Simulation summary

According to PBEsol on r²SCAN+rVV10 geometries, a free-standing (101) slab of tetragonal (P42/nmc) HfO2 with 5 cation layers (2 adsorbed H2O per face per 45 Å² surface unit cell, indices based on a 3.6 × 3.6 × 5.2 Å unit cell) (remark: not checked against measurements) has an energy of the crystal that it was cut from relative to the bulk monoclinic (P21/c) phase of 134.8 meV per cation.

According to LDA on r²SCAN+rVV10 geometries, a free-standing (110) slab of nonpolar orthorhombic (Pbcn) ZrO2 with 2 cation layers (indices defined for lattice constants 5.0, 5.6, 5.2 Å, nothing adsorbed, not allowed to lower its symmetry) (remark: not checked against measurements) has an energy of the crystal that it was cut from relative to the bulk monoclinic (P21/c) phase of 198.1 meV per cation.

According to one-shot HSE06 on r²SCAN+rVV10 orbitals and geometries, a free-standing (110) film of 6 cation layers cut from tetragonal (P42/nmc) Hf0.5Zr0.5O2 (indexed on a 3.6 × 3.6 × 5.2 Å cell, Hf and Zr in alternate planes, with 2 × (O replaced by 2 F) on each face per 26 Å² cell) (remark: not checked against measurements) has an energy of the crystal that it was cut from relative to the bulk monoclinic (P21/c) phase of 125.9 meV per cation.